We ran r2SCAN on LaPdP (P-6m2) and found that its formation energy is -1.43 eV per atom.
We ran r2SCAN on AlAg3Y4 (P4/mmm) and found that its formation energy is -0.36 eV per atom.